Compound; Space group; Case; Functional; Remark; Result
YScAl₆; P4/mmm; -; r2SCAN meta-GGA; -; density of states within about 0.2 eV of the Fermi level 0.293 states/eV per atom
Nb₃Ru₄In; R3̄m; (0001) plane strained biaxially by +0.75%; r²SCAN+D3(BJ)-ATM; -; calculated band gap 0.00 eV
CrNi₆Sb; P4/mmm; uniaxial [110] strain of +0.8%; GGA-PBEsol; -; "density of states within about 0.2 eV of the Fermi level 1.021 states/eV per atom; spin polarisation near the Fermi level 52.20 %; largest spin moment on one atom 1.961 μB; energy relative to the unstrained cell 0.564 meV/atom; uniaxial stress, positive in tension 1.836 GPa"
Ti₃Ag₃Ir₂; R3̄m; -; r2SCAN meta-GGA; -; volume 15.9 Å³ per atom
Li₂HgSiSSe₃; Cm; -; GGA-PBEsol; -; mean electron effective mass 0.18 electron masses
LiYCu₄; F4̄3m; -; PET-MAD-S 1.6 (machine-learned potential); -; formation energy -0.20 eV per atom
Sr₂PtAuGa₁₂; I4/mmm; at the lattice parameters of Sr₂PtAuAl₁₂; PET-OMAD-S (machine-learned potential); -; "shear modulus (Hill average) 19.83 GPa; Young's modulus (Hill average) 53.19 GPa; elastic constant C11 80.70 GPa; elastic constant C12 38.35 GPa; elastic constant C13 47.71 GPa; elastic constant C33 74.09 GPa"
C₁₂H₁₂Br₄CuN₂; P1̄; -; r²SCAN+rVV10; doubtful: a missing or small moment may come from starting with too little spin, or none; density of states within about 0.4 eV of the Fermi level 0.086 states/eV per atom